First-principles data

compound & symmetry & case & theory & remark & result \\
\hline
nickel on the aluminum sublattice at the asymmetric Σ75 boundary between (3 $\bar{4}$ 0) and (2 $\bar{1}$1 10) grains of CsCl-type NiAl misoriented by 52.2° & - & lowest-energy of the configurations sampled, 6.5 antisite atoms nm⁻² & r2SCAN + Landauer transport & this method missed its lab check on pure metals' clean boundaries; includes any change in the boundary's own structure; a lower structure may exist; may depend on the cell's size; may not be converged & excess specific resistance relative to the clean boundary 0.158 fΩ m² \\
InGaZnO4 & P2/m & Os on Ga's site, Ga and Zn ordered in rows, charge +3, spin 1, about Cs symmetry, nucleus: In with 6 O at 2.14 to 2.39 Å, 3.72 Å from the atom with the most spin & HSE06 & the isotropic part lacks core polarization & A$_{iso}$(¹¹⁵In) -6.36 MHz; axial hyperfine parameter b for indium-115 (with A∥ = a + 2b) 1.78 MHz \\
hafnium(IV) silicate & #141 & Si vacancy ($\mathrm{V_{Si}}$), charge -4, atom: Hf with 8 O at 2.05 to 2.32 Å, 2.8 Å from the defect & HSE06 ΔSCF on r2SCAN geometries & such values missed their lab check, which had only other elements; the frozen core may make Hf's shifts 10 to 20% too large & Hf 4f XPS chemical shift relative to the defect-free host -1.75 eV \\
aqueous reaction H6F2O4Si4 (SMILES F[Si]1(F)O[SiH2]O[SiH2]O[SiH2]O1) + H2O → SiF2(OH)(OSiH2OSiH2OSiH2OH) & - & 1 M undissociated species in pure water, implicit solvent only & DLPNO-CCSD(T)/CBS//B3LYP-D4 plus ωB97M-V/SMD solvation & checked against only a few measurements & Δ$_r$G(25 °C) 31.7 kJ mol⁻¹ \\